Simulation summary

Calculations on Sn in place of one Si atom 2.8 Å below the Si/Ti-terminated C54-TiSi2(131) surface (axes a < b < c) with rev-vdW-DF2 yield a Δz of Sn from the topmost clean-surface atoms (positive outward) of -2.78 angstrom, an off-center displacement of Sn of 0.04 angstrom, a nearest Sn–Si separation of 2.64 angstrom, a nearest Sn–Ti separation of 2.66 angstrom, a Bader charge on Sn of -0.27 e and a largest shift in a host atom's position of 0.27 angstrom.